Simulation summary

[revPBE+D3] Bi12GeO20 (I23, No. 197): formation energy = -1.27 eV/atom
[optB86b-vdW] lutetium monosilicide (Cmcm, No. 63): formation energy = -0.82 eV/atom
[HSE] iridium diselenide (Pnma, No. 62): formation energy = -0.49 eV/atom
[MACE-MPA-0 (a learned potential that was trained on PBE), at its own relaxed structure and not DFT's] MgO (Fm-3m): formation energy = -2.66 eV/atom; vs measured: formation enthalpy -601.6 kJ/mol